Computed values

Within rVV10, C16H4Cl4N4 in P-1 (at p = 2 GPa) (remark: doubtful) is found to have a harmonic average of the effective mass of holes over crystal directions of 1.473 m0.
1T-platinum disulfide (biaxial ε_∥ = +1%, (10-10) plane) was studied in LMBJ, where its harmonic average of the effective mass of holes over crystal directions equals 0.663 m0.